First-principles data

Crystal  System  Theory  Remark  Net s spin on the atom (in its PAW sphere) [electrons]  Net p spin on the atom (in its PAW sphere) [electrons]
amorphous InGaZnO4 of low density (5.53 g/cm³)  O atom (neighbours Ga at 1.85 Å (which has 4 O), Zn at 1.86 Å (2 O), Ga at 1.87 Å (4 O); 3.16 Å from the defect) at an O vacancy (charge +1; the missing O was bonded to 2 Ga and 2 Zn; nearest metals Zn at 1.8 Å, Ga at 2.1 Å, Ga at 2.4 Å, Zn at 2.6 Å and Ga at 3.1 Å)  HSE06 on r2SCAN geometries  a learned potential made the glass; this form is never the stable one in HSE06  0.009  0.092